Simulation summary

| compound | space group | system | functional | result |
|---|---|---|---|---|
| orthorhombic ordered In$_{0.5}$Al$_{0.5}$P$_{0.5}$Sb$_{0.5}$ | Pmm2, no. 25 | +1.5% equibiaxial strain in (010) | r2SCAN meta-GGA | total energy per atom referenced to zero strain 4.680 meV per atom; mean in-plane stress (negative in compression) 1.818 GPa |
| anatase TiO2 | I41/amd | -0.75% uniaxial strain along [001] | Buckingham (force field) | lowest optical-branch frequency at the BZ center (negative for an imaginary mode) 227.1 cm-1 |
| orthorhombic PtPdZn$_2$ | Pmmm, no. 47 | +2% equibiaxial strain in (001) | LDA+SOC | DOS(E$_F$) 0.202 states/eV per atom; average electron speed at the Fermi level 10.34 10⁵ m/s |
| rhombohedral SnBiSbS$_4$ | R3m, no. 160 | - | rev-vdW-DF2 | D(E) averaged from about 0.2 eV below to about 0.2 eV above E$_F$ 0.481 states/eV per atom |